Simulation summary

Task: estimate the r2SCAN ΔSCF on r2SCAN+rVV10 geometries result for a C atom (in C12H14Hf; bonded to H, 2 C and Hf; one of 8 alike) of the adsorbed product of the step O-H* + O-Hf(MeCp)2(OMe)* → (O)2Hf(MeCp)2* + MeOH (earlier: Hf(MeCp)2Me(OMe) binds at O-H and loses Me as CH4) on a-SiO2 (4.1 OH/nm²) (0.69 nm⁻² coverage) (remark: its lab check passed, but had no case like this; one small patch, and a learned potential made the glass; the surface is metastable, as it has a lower form; the product may have lower forms).
Answer: C 1s core ionization energy (relative to the vacuum level of the surface with no adsorbate, calibrated using one experimental peak) 290.16 eV